Computed values

We ran r2SCAN on HSE06 geometries on an indium dopant on a tin site neighboring an indium dopant on a tin site in rutile tin(IV) oxide (charge 0, spin 1, about Cs symmetry, nucleus: Sn with 6 O at 2.01 to 2.18 Å, 3.96 Å from the atom with the most spin) (remark: the isotropic part lacks core polarization) and found that its isotropic ¹¹⁹Sn hyperfine coupling constant A_iso is 62.0 MHz and its anisotropic ¹¹⁹Sn hyperfine coupling constant b (A∥ = a + 2b) is 2.13 MHz.